DFT results

## the gas-phase dissociative electron attachment e⁻ + InH(OH2) → In(OH2)⁻ (as loosely held pieces) + H
PBE0-D3(BJ)//ωB97X-D3(BJ) results
remark: not checked against measurements
thermochemical threshold energy at 0 K: 1.90 eV

## gas-phase ion-pair formation e⁻ + ZrCpF → ZrCp⁺ + F⁻ + e⁻
B2GP-PLYP-D3(BJ)//ωB97X-D3(BJ) results
remark: not checked against measurements
thermochemical threshold energy at 0 K: 9.01 eV